Simulation summary

Q: What does r²SCAN on HSE06 geometries give for a Ge–Zr defect pair (Ge_Y–Zr_Y) in cubic Y₂O₃ (space group Ia3̄, No. 206) (charge +1, spin 1/2, on the Y site with 6 O at a mean 2.28 Å and the Y site with 6 O at a mean 2.28 Å, about C1 symmetry, nucleus: Y with 6 O at 2.22 to 2.37 Å, 3.81 Å from the atom with the most spin) (remark: this charge is never the stable one; the isotropic part lacks core polarization)?
A: The ⁸⁹Y Fermi contact coupling a_iso is -8.06 MHz and the Y-89 axial HFCC b (A∥ = a_iso + 2b) is -0.67 MHz.